Computed values

AlIn₂P₂As (I4̄m2)
functional: optB88-vdW
computed band gap: 0.64 eV

Bi4Se4IBr2Cl (Cm)
functional: HSE06+D3(BJ)
computed band gap: 1.74 eV

In₂Al₂NP₃ (Cm)
functional: vdW-DF-cx
remark: doubtful: it includes the strain energy of another functional's geometry
alloy formation enthalpy from the Cm parent compounds In₄NP₃ and Al₄NP₃: 45.77 meV atom⁻¹

CGe₁₂Si₃ (P3m1)
functional: r2SCAN
remark: without LO-TO splitting
ω_max(Γ): 645 1/cm

Y3NbO7 (Cmcm)
functional: r2SCAN
heat of formation: -3.63 eV atom⁻¹

Sn5Pb4Si3 (P3m1), on the lattice of Sn5Ge4Si3
functional: PBEsol
remark: without LO-TO splitting
ω_max(Γ): 390 1/cm

Al₅CoLa (P4/mmm)
functional: HSE06
DOS within ~0.2 eV of E_F: 0.214 states/eV per atom

MgLi₂ (Cmcm)
functional: HSE06
cell volume per atom: 20.7 Å³/atom

lithium indium sulfide (Pmn2₁)
functional: LDA
remark: doubtful: it includes the strain energy of another functional's geometry
heat of formation: -0.94 eV atom⁻¹

NbLa₂KO₆ (C2/m), +3% biaxial strain in the (010) plane
functional: r2SCAN+D3(BJ)
cell volume per atom: 16.3 Å³/atom

FeSi-type RuSi (P213), -1% uniaxial strain along [110]
functional: HSE06
lowest q = 0 optical phonon frequency ν_opt (minus sign if imaginary): 178.2 1/cm

B₃As₂Sb (I4̄m2), +2% biaxial strain in the (001) plane
functional: PET-OMAD-S (machine-learned potential)
cell volume per atom: 15.3 Å³/atom

NbAlPb₂O₆ (I4/m)
functional: WC
electron band mass: 0.57 m0

AgCuGeS₂Te (Cm)
functional: PET-MAD-S 1.6 (machine-learned potential)
cell volume per atom: 23.0 Å³/atom

half-Heusler BiMgCu, at 3 GPa
functional: SG4
computed band gap: 0.00 eV

CsIF2 (P63/mmc)
functional: r2SCAN
computed lowest direct band-gap energy E_dir: 2.998 eV